compound & symmetry & system & functional & remark & lowest q = 0 optical phonon frequency ν_opt (minus sign if imaginary) [cm⁻¹] \\
\hline
InCdAsTe & R3m, no. 160 & - & SevenNet-0+D3(BJ) (machine-learned potential) & - & 33.52 \\
Tl4F3Br & Pmmm & - & vdW-DF-cx & - & -103.5 \\
HfNi4Si3 & Cmm2, no. 35 & - & r²SCAN & - & 81.87 \\
Ag4Mg2Ca & I4/mmm, no. 139 & - & SevenNet-0 (machine-learned potential) & - & 52.47 \\
In2Cu2Pd3 & C2/m, no. 12 & - & PET-OMat-S (machine-learned potential) & - & 77.08 \\
Ta6Te & C2/c, no. 15 & - & SevenNet-l3i5 (machine-learned potential) & - & 27.19 \\
PbTi4SiN2 & P-6m2, no. 187 & - & PET-OMat-S (machine-learned potential) & - & 61.05 \\
In2Cu2Au7 & Immm, no. 71 & - & MACE-MPA-0 (machine-learned potential) & - & 35.65 \\
IrCuAl & Imma & - & PET-OMAD-S (machine-learned potential) & - & -62.80 \\
Al3Ag4MgCa2 & P-4m2, no. 115 & - & MACE-MPA-0 (machine-learned potential) & - & 49.01 \\
MnMg7O8 & P4/mmm, no. 123 & - & SevenNet-l3i5 (machine-learned potential) & - & 139.8 \\
Mn3Nb2Zr & I4/mmm, no. 139 & - & MACE-MPA-0 (machine-learned potential) & - & 83.88 \\
Ni4Al & I4/m & - & EAM (force field) & - & 162.7 \\
Co2SSe & I-42d & - & PBEsol & - & -109.3 \\
CoCu6Al7 & P2/m & - & MACE-MPA-0 (machine-learned potential) & - & 46.70 \\
NiCo2RuGe2 & P3m1, no. 156 & - & PET-OMat-S (machine-learned potential) & - & 102.6 \\
Cd2SnPb3Se6 & P-3m1, no. 164 & - & MACE-MPA-0 (machine-learned potential) & - & 12.41 \\
HfMoPtS6 & Cm & - & rVV10 & - & 61.40 \\
C6H9AlF3NO & P2_1/c, no. 14 & - & SevenNet-l3i5+D3(BJ) (machine-learned potential) & - & 24.50 \\
HfSr3GeO7 & I4mm, no. 107 & - & MACE-MPA-0+D3(BJ) (machine-learned potential) & - & 68.41 \\
RbCsH2Cl4 & I422, no. 97 & - & PBEsol & - & 37.13 \\
PtSnO4 & P2/m, no. 10 & - & SevenNet-l3i5 (machine-learned potential) & doubtful & 74.92 \\
ZnHgSSe & R3m, no. 160 & (0001) biaxial strain, ε = +1.5% & PET-MAD-S 1.6+D3(BJ) (machine-learned potential) & - & 31.19 \\
CaSF & C2/m, no. 12 & - & AM05 & - & 101.2 \\